First-principles data

[HSE06] In₂Se₂.₇₇₈O₀.₂₂₂ [P6₁, No. 169], random substitutional alloy: calculated energy band gap = 1.8 eV